Calculated properties

Mg4STe3 (R3m); r2SCAN meta-GGA; shear modulus (Hill average) 14.81 GPa; Young's modulus (Hill average) 39.67 GPa; elastic constant C11 64.28 GPa; elastic constant C12 30.00 GPa; elastic constant C13 27.19 GPa